The point defect Pd_Au⁰ in orthorhombic Fe2Pd5Au in Pbam (32-atom cell, from the pure elements) was studied in r2SCAN+rVV10 (remark: doubtful: it includes the strain energy of another functional's geometry), where its formation enthalpy equals -0.1 eV. monoclinic FrPbSb in C2/m was studied in DFT-r2SCAN, where its cell parameter a equals 14.49 Å, its b equals 4.647 Å and its c-axis lattice parameter equals 9.371 Å. HfTi3Cu2 in P4mm was studied in r2SCAN+SOC (remark: doubtful: it includes the strain energy of another functional's geometry), where its E_form equals -0.1 eV per atom. the orthorhombic Ca2SnO4 (100) surface in Pbam (5.7 Å film) was studied in DFT-r2SCAN, where its surface energy equals 1.8 J/m2. Within DFT (LDA), the hexagonal Zn3Se2Te (10-10) surface in P63mc (3.5 Å film) is found to have a calculated smallest direct gap of 2.160 eV. Within DFT-PBEsol, Sn substituting for Ge in CaRh6Ge3Sb in P-6m2 (1 in 9) is found to have a substitution energy of 0.5 eV. Within DFT-PBEsol, the point defect Cd_Sn⁰ (site 2 of 2) in triclinic CdSnSe2 in P-1 (24-atom cell, from the pure elements) is found to have a formation enthalpy of -0.1 eV. Within DFT-PBEsol, the cubic Cr4AlTe8 (001) surface in F-43m (16.6 Å film) is found to have a net magnetic moment μ of 0.8 μ_B/atom.